* Ca2Sn2SeS3 in I4/mmm, tetragonal: WC (remark: doubtful: it includes the strain energy of another functional's geometry) formation energy -1.40 eV atom⁻¹
* Mg4HfSiO8 in P3m1, trigonal: DFT-PBEsol theoretical minimum vertical band gap 4.102 eV
* Ni5CoCu4Bi2 in Cm: DFT-PBEsol mean bond length between the Co site and its 14 nearest neighbours 2.658 Å
* Mg2Cd2ZnTe5 in Cm: DFT-PBEsol mean bond length between the Te site and its 4 nearest neighbours 2.768 Å
* Y4NO3 in Pm-3m: DFT-HSE06 ν (Hill average) 0.237, longitudinal wave speed c_L in a polycrystal 7.037 km/s, aggregate shear-wave velocity V_S 4.131 km/s, Debye characteristic temperature from elastic data 568.1 K
* Zr3Bi2Sn in Cmcm, orthorhombic: HSEsol density of states within about 0.4 eV of the Fermi energy 0.593 states/eV per atom
* PdIn5 in P4/mmm, -1.5% uniaxial strain along [110]: optB88-vdW density of states within about 0.2 eV of the Fermi energy 0.386 states/eV per atom
* Ir2AgCu3Al2 in R3m, rhombohedral: DFT-r2SCAN a 4.246 Å, unit cell dimension c 20.52 Å, density 11.46 g/cm^3, ⟨d_NN⟩ 2.520 Å, shortest Ag nearest-neighbour distance 2.548 Å, maximum distance from Ag to its first-shell neighbors 2.621 Å